| Formula | Space group | System | Functional | Remark | Surface energy [J m-2] |
|---|---|---|---|---|---|
| Mg3InGaSn3Sb8 | P-4 | (100) surface | r²SCAN | - | 0.6 |
| monoclinic HPSr2(102) surface | P21/c | - | r2SCAN+rVV10 | - | 0.7 |
| Sr2Tl | P-62m | (11-20) surface | r²SCAN | - | 0.5 |
| chalcopyrite BeCN2(110) surface | - | - | r²SCAN | - | 1.8 |
| Cs3In6Sb2As4 | Immm | (001) surface | r2SCAN+rVV10 | - | 0.3 |
| Gd2Ge2O7 | Fd-3m | (331) surface | r²SCAN | may be polar | 1.4 |
| Ag3Ge2Si3P6 | I-43m | (111) surface | r²SCAN | may be polar | 1.1 |
| Rb2BrCl5 | Pmc21 | (100) surface | r2SCAN+rVV10 | - | 0.2 |
| bismutocolumbite (bismuth niobate) | - | (100) face | r²SCAN | - | 0.8 |
| hexagonal Pt3Rb4S5(0001) surface | P63/mcm | - | r²SCAN | - | 0.2 |
| rhombohedral C3Si2Ti(10-17) surface | R3m | - | r²SCAN | may be polar | 2.5 |
| rhombohedral Ag3Au3Ge4P12Si6(11-20) surface | R3m | - | r²SCAN | may be polar | 1.0 |
| 2H-gallium antimonide(11-20) surface | - | - | r²SCAN | - | 0.5 |
| monoclinic Mo4O15Y2(100) surface | P21/c | - | r²SCAN | may be polar | 0.8 |
| triclinic O10P2Pb2U(001) surface | P-1 | - | r²SCAN | - | 0.4 |
| orthorhombic Al4NaO27Re4W3(010) surface | Pmc21 | - | r²SCAN | perhaps lowered by a distortion | 1.1 |
| triclinic F7PSi(101) surface | P1 | - | r2SCAN+rVV10 | - | 0.1 |
| orthorhombic Li3PS4 (lithium thiophosphate) | Pna21 | (210) face | r²SCAN | perhaps lowered by a distortion | 0.3 |
| monoclinic AlNa2NbO5(011) surface | Cc | - | r²SCAN | - | 1.0 |
| LaLu2Si6N11 | P4bm | (001) surface | r²SCAN | may be polar | 2.1 |
| tetragonal Ca3Li2Pr3Zn4(001) surface | P4/mmm | - | r²SCAN | - | 0.5 |
| monoclinic AlCaF7Mn(011) surface | P2/m | - | PBEsol | may be polar | 0.6 |
| BaMg2Bi2 | Pnma | (210) surface | r²SCAN | - | 0.6 |
| tetragonal AlCs8O4(111) surface | I-42m | - | r²SCAN | perhaps lowered by a distortion | 0.0 |